First-principles data

## CuPt6Co5, (010)-oriented slab, ~11 Å thick ({110} of the parent tetragonal lattice)
HSE06 results
remark: doubtful: the cells may be in different spin or electronic states, so their differences needn't come from the stated change
electron work function: 4.85 eV

## CuIn5 [I4/mcm], (100) surface, 7.0 Å film
PBEsol results
electron work function: 4.07 eV

## GaPt2SrGe (100) [P4/nmm], 8.6 Å thick
r2SCAN+D3(BJ) results
electron work function: 3.62 eV

## Ga (010) [Cmcm], 4.0 Å thick
r2SCAN+D3(BJ) results
electron work function: 4.61 eV
experimental value: Ga (Cmce): work function 4.32 eV (polycrystal, photoelectric effect)

## Sc6PAs5 [C2/m], (010) surface, 11.4 Å film
HISS results
electron work function: 4.34 eV

## Ti2Ta2C3 [C2/m], (001) surface, 15.5 Å film
r2SCAN results
electron work function: 3.24 eV

## Y3Pt2AuZn3 [P-62m], (10-10) surface, 6.3 Å film
r2SCAN+SOC results
electron work function: 3.27 eV

## Ba2PtAuAl4, (010) film, about 8 Å thick (on the ordered crystal's own axes), with In for the outermost Al
GAM results
electron work function: 3.54 eV

## AlCu2Ta (110) [P4/mmm], 10.1 Å thick
LDA results
electron work function: 4.61 eV

## Hf2NbVN4 [Cm], (010) surface, 4.7 Å film
PBEsol results
electron work function: 3.74 eV

## SnZrSe4 [C2/m], atomically thin sheet, 1L nanosheet
WC results
electron work function: 5.94 eV

## Mg4NiCu2 [R-3m], (0001) surface, 7.0 Å film
PBEsol results
electron work function: 3.35 eV

## Cu4Co3 (010) [Imm2], 8.9 Å thick
r2SCAN results
electron work function: 4.47 eV

## MnSbTe, neutral tellurium on the antimony site (Te_Sb) in a sheet, periodic cell with 36 atoms
r2SCAN results
remark: doubtful
electron work function: 4.87 eV

## Sn4AgCo2 (10-11) [R-3m], 3.6 Å thick
HISS results
electron work function: 4.19 eV

## YPtSn [P-62m], (10-10) surface, 6.4 Å film
LDA results
electron work function: 3.64 eV

## BiAg2BaAs (100) [P4/nmm], 4.7 Å thick
PBEsol results
electron work function: 3.40 eV

## Pt2TaMg, (110)-oriented slab, about 12 Å thick, with cadmium in place of the outermost magnesium
r2SCAN results
electron work function: 4.68 eV

## CuAu5 (10-10) [P-62m], 4.2 Å thick
PBEsol results
remark: doubtful
electron work function: 5.38 eV

## Y2LaMg5 (100) [I4/mmm], 5.3 Å thick
PBEsol results
electron work function: 3.41 eV

## RuGeSi (001) [P4/nmm], 10.7 Å thick
MS2 results
remark: doubtful
electron work function: 4.80 eV

## Co2LaAsN (100) [Cmcm], 3.7 Å thick
HSE06 results
remark: doubtful
electron work function: 3.34 eV

## Al3Rh2Fe (110) [P4/mmm], 6.2 Å thick
PBEsol results
electron work function: 4.85 eV

## In3PAs2 (10-10) [P-3m1], 6.8 Å thick
r2SCAN results
electron work function: 4.38 eV

## IrGe2 [Fm-3m], (110) surface, 4.2 Å film
r2SCAN+SOC results
electron work function: 4.78 eV

## Co2RuGeSi2 (110) [P4mm], 6.1 Å thick
PBEsol results
electron work function: 4.87 eV

## RuMnTa2 (110) [P4/mmm], 4.3 Å thick
PBEsol results
electron work function: 4.57 eV

## Ni2CoV2Si4 (100) [I4mm], 5.7 Å thick
r2SCAN results
electron work function: 4.49 eV

## SnNi2Y2 (010) [Immm], 8.3 Å thick
HSE12 results
electron work function: 3.50 eV

## RhZrAs (10-10) [P-62m], 11.5 Å thick
r2SCAN results
remark: doubtful: the cell's symmetry or starting geometry may have kept it from a lower structure
electron work function: 3.48 eV

## Co4Cu, (110) film, about 12 Å thick ({210} on the underlying cubic axes)
PBEsol results
electron work function: 4.45 eV

## TaNbMo2 [P4/mmm], (110) surface, 4.5 Å film
optB88-vdW results
electron work function: 4.68 eV